Computed values

Mo$_{3}$B$_{2}$ (molybdenum boride) [#127] (slab: large) was studied in DFT (r2SCAN) (remark: +3.26 eV on another face), where its r²SCAN adsorption energy difference ΔE_C* − ΔE_O* equals 3.52 eV.